Simulation summary

Crystal	Symmetry	Case	Functional	Ionization potential [eV]	lab value
alpha-cadmium sulfate (100)	-	9.8 Å thick film	DFT-PBEsol	7.65	-
HfPtS4	C2/m	freestanding sheet, 2-layer	HSE06@PBE	6.66	-
ordered W0.5Mo0.5Te2	Cm	freestanding sheet, 1-layer-thick film	DFT (r2SCAN)	4.94	-
Bi2Sb2Se3Te3	C2/m	freestanding sheet, 1-layer-thick film	PBE+D4	5.24	-
zinc blende indium phosphide (110)	-	10.5 Å thick film	PBE+D3(BJ)	5.19	ionisation energy = 5.69 eV ((110) face, photothreshold)
PbF4 (lead tetrafluoride)	I4/mmm	freestanding sheet, 1-layer-thick film	DFT (LDA)	10.80	-
chalcopyrite GaP0.5As0.5 (110)	I-42d	17.7 Å thick film	PBE+D3	5.09	-
ordered Ge0.5Si0.5O2 (010)	P21212	9.4 Å thick film	HSE06@PBE	8.74	-